{"compound": "amorphous 2:3:1 indium-gallium-zinc oxide", "system": "O atom (neighbours Ga at 1.94 Å (which has 5 O), Zn at 1.99 Å (4 O), In at 2.15 Å (6 O)), undefected host, quenched structure no. 5, broadening width 1 eV, energies corrected to reproduce the experimental peak in ZnO", "method": "r²SCAN with a full core hole", "remark": "not checked against measurements; a learned potential made the glass", "peak cross-section of the O K-edge absorption (1st of 3 peaks) [Mb]": 0.86, "peak cross-section of the O K-edge absorption (2nd of 3 peaks) [Mb]": 0.75, "peak cross-section of the O K-edge absorption (3rd of 3 peaks) [Mb]": 0.75}
{"compound": "amorphous Ga-Zn-O with Ga:Zn = 1:5", "system": "O atom (neighbours Ga at 1.93 Å (which has 4 O), Zn at 1.99 Å (4 O), Zn at 2.06 Å (5 O), Zn at 2.16 Å (4 O)), undefected host, quenched structure no. 6, broadening width 1 eV, energies corrected to reproduce the experimental peak in ZnO", "method": "r²SCAN with a full core hole", "remark": "not checked against measurements; a learned potential made the glass", "peak cross-section of the O K-edge absorption (the only peak) [Mb]": 1.54}
{"compound": "amorphous In-Zn-O with In:Zn = 1:2", "system": "O atom (of a hydroxyl; neighbours Zn at 1.99 Å (which has 4 O), Zn at 2.03 Å (4 O), Zn at 2.12 Å (6 O); H at 0.986 Å; 0.99 Å from the defect) at interstitial H (charge +1; as a hydroxyl; nearest metals Zn at 2.3 Å, Zn at 2.4 Å, In at 2.5 Å, Zn at 2.5 Å and Zn at 2.6 Å), 1 eV broadening applied, energy calibrant: measured ZnO peak", "method": "r²SCAN with half a core hole", "remark": "not checked against measurements; a learned potential made the glass", "peak cross-section of the O K-edge absorption (the only peak) [Mb]": 1.65}
{"compound": "amorphous In-Ga-O with In:Ga = 1:5", "system": "O atom (neighbours Ga at 1.88 Å (which has 5 O), Ga at 1.88 Å (5 O), Ga at 1.97 Å (5 O)), undefected host, quenched structure no. 4, broadening width 1 eV, energies corrected to reproduce the experimental peak in ZnO", "method": "r²SCAN with a full core hole", "remark": "not checked against measurements; a learned potential made the glass", "peak cross-section of the O K-edge absorption (1st of 2 peaks) [Mb]": 1.36, "peak cross-section of the O K-edge absorption (2nd of 2 peaks) [Mb]": 0.83}
{"compound": "amorphous In-Ga-O with In:Ga = 3:1", "system": "O atom (neighbours In at 2.14 Å (which has 4 O), In at 2.21 Å (6 O), In at 2.27 Å (5 O), In at 2.27 Å (6 O); 2.16 Å from the defect) at an O vacancy (charge +2; the missing O was bonded to 3 In and 1 Ga; nearest metals In at 2.1 Å, In at 2.2 Å, In at 2.6 Å, Ga at 2.6 Å and In at 3.6 Å), 1 eV broadening applied, energy calibrant: measured ZnO peak", "method": "r²SCAN with a full core hole", "remark": "not checked against measurements; a learned potential made the glass", "peak cross-section of the O K-edge absorption (1st of 2 peaks) [Mb]": 1.25, "peak cross-section of the O K-edge absorption (2nd of 2 peaks) [Mb]": 0.91}
{"compound": "amorphous 5:1:3 indium-gallium-zinc oxide", "system": "O atom (neighbours In at 2.07 Å (which has 5 O), In at 2.18 Å (6 O), In at 2.23 Å (5 O), In at 2.47 Å (6 O)), undefected host, quenched structure no. 6, broadening width 1 eV, energies corrected to reproduce the experimental peak in ZnO", "method": "r²SCAN with a full core hole", "remark": "not checked against measurements; a learned potential made the glass", "peak cross-section of the O K-edge absorption (1st of 4 peaks) [Mb]": 0.91, "peak cross-section of the O K-edge absorption (2nd of 4 peaks) [Mb]": 0.70, "peak cross-section of the O K-edge absorption (3rd of 4 peaks) [Mb]": 0.72, "peak cross-section of the O K-edge absorption (4th of 4 peaks) [Mb]": 0.38}
{"compound": "amorphous InGaZnO4 of low density (4.75 g/cm³)", "system": "O atom (neighbours In at 2.13 Å (which has 4 O), In at 2.13 Å (5 O), Zn at 2.17 Å (4 O), In at 2.27 Å (5 O); 2.28 Å from the defect) at an O vacancy (charge +2; the missing O was bonded to 3 In and 1 Ga; nearest metals In at 2.4 Å, In at 2.6 Å, Ga at 2.7 Å, In at 3.0 Å and Zn at 3.6 Å), 1 eV broadening, energy scale calibrated to ZnO's measured peak", "method": "r²SCAN with half a core hole", "remark": "not checked against measurements; a learned potential made the glass; the structure isn't a minimum in HSE06; includes a lasting rearrangement of the glass", "peak cross-section of the O K-edge absorption (1st of 3 peaks) [Mb]": 1.06, "peak cross-section of the O K-edge absorption (2nd of 3 peaks) [Mb]": 0.91, "peak cross-section of the O K-edge absorption (3rd of 3 peaks) [Mb]": 0.73}
{"compound": "amorphous 1:3:6 indium-gallium-zinc oxide", "system": "O atom (neighbours Ga at 1.85 Å (which has 4 O), Zn at 1.93 Å (4 O), Zn at 2.03 Å (4 O)), undefected host, quenched structure no. 8, broadening width 1 eV, energies corrected to reproduce the experimental peak in ZnO", "method": "LAK with a full core hole on r²SCAN geometries", "remark": "not checked against measurements; a learned potential made the glass", "peak cross-section of the O K-edge absorption (1st of 3 peaks) [Mb]": 1.02, "peak cross-section of the O K-edge absorption (2nd of 3 peaks) [Mb]": 0.81, "peak cross-section of the O K-edge absorption (3rd of 3 peaks) [Mb]": 0.45}
{"compound": "amorphous In-Zn-O with In:Zn = 1:5", "system": "O atom (neighbours Zn at 2.01 Å (which has 4 O), Zn at 2.01 Å (4 O), In at 2.16 Å (5 O), In at 2.27 Å (6 O)), undefected host, quenched structure no. 1, broadening width 1 eV, energies corrected to reproduce the experimental peak in ZnO", "method": "r²SCAN with a full core hole", "remark": "not checked against measurements; a learned potential made the glass", "peak cross-section of the O K-edge absorption (1st of 2 peaks) [Mb]": 1.03, "peak cross-section of the O K-edge absorption (2nd of 2 peaks) [Mb]": 1.02}
{"compound": "amorphous 5:1:6 indium-gallium-zinc oxide", "system": "O atom (neighbours Ga at 1.90 Å (which has 4 O), Zn at 2.01 Å (4 O), In at 2.08 Å (5 O), Zn at 2.18 Å (5 O)), undefected host, quenched structure no. 5, broadening width 1 eV, energies corrected to reproduce the experimental peak in ZnO", "method": "LAK with a full core hole on r²SCAN geometries", "remark": "not checked against measurements; a learned potential made the glass", "peak cross-section of the O K-edge absorption (1st of 2 peaks) [Mb]": 1.12, "peak cross-section of the O K-edge absorption (2nd of 2 peaks) [Mb]": 0.58}
{"compound": "amorphous 1:1:4 indium-gallium-zinc oxide", "system": "O atom (neighbours Zn at 1.92 Å (which has 4 O), Zn at 2.04 Å (4 O), Ga at 2.08 Å (4 O), In at 2.12 Å (5 O); 2.49 Å from the defect) at an O vacancy (charge 0; the missing O was bonded to 2 Ga and 2 Zn; nearest metals Ga at 1.5 Å, Ga at 1.6 Å, Zn at 2.5 Å, Zn at 2.8 Å and Zn at 3.3 Å), 1 eV broadening applied, energy calibrant: measured ZnO peak", "method": "r²SCAN with half a core hole", "remark": "not checked against measurements; a learned potential made the glass; includes a lasting rearrangement of the glass", "peak cross-section of the O K-edge absorption (1st of 3 peaks) [Mb]": 0.95, "peak cross-section of the O K-edge absorption (2nd of 3 peaks) [Mb]": 1.04, "peak cross-section of the O K-edge absorption (3rd of 3 peaks) [Mb]": 0.81}
{"compound": "amorphous 1:3:2 indium-gallium-zinc oxide", "system": "O atom (neighbours Ga at 1.85 Å (which has 4 O), Ga at 1.87 Å (4 O), In at 2.13 Å (5 O)), undefected host, quenched structure no. 7, broadening width 1 eV, energies corrected to reproduce the experimental peak in ZnO", "method": "r²SCAN with a full core hole", "remark": "not checked against measurements; a learned potential made the glass", "peak cross-section of the O K-edge absorption (1st of 5 peaks) [Mb]": 1.03, "peak cross-section of the O K-edge absorption (2nd of 5 peaks) [Mb]": 1.05, "peak cross-section of the O K-edge absorption (3rd of 5 peaks) [Mb]": 1.06, "peak cross-section of the O K-edge absorption (4th of 5 peaks) [Mb]": 0.53, "peak cross-section of the O K-edge absorption (5th of 5 peaks) [Mb]": 0.43}